First-principles data

At the PBEsol ΔSCF on r²SCAN+rVV10 geometries level, a surface Si atom (bonded to 4 O, and to O of the adsorbate; 1.5 Å below the adsorbate-free surface's top heavy atom) beside intact adsorbed SiMe3(OMe) on dehydrated amorphous SiO$_2$ with strained, exposed Si sites and 1.4 free OH/nm² (coverage 0.69 per nm²) (remark: its lab check passed, but had no case like this; one small patch, and a learned potential made the glass; the surface is metastable, as it has a lower form) shows a Si 2p3/2 core-level binding energy (CLBE, from the surface's pre-adsorption vacuum level, aligned to one measured peak) of 109.15 eV and a silicon 2p3/2 core-electron binding energy shift (ΔCEBE) from the same level in the substrate of 0.58 eV.